WHf3S4Se4 [R3m]
functional: r²SCAN
reflectance (589 nm): 30.75 %
index of refraction n for 589 nm light: 3.212
k (589 nm): 0.902
index of refraction n for 193 nm light: 2.247
k (193 nm): 1.710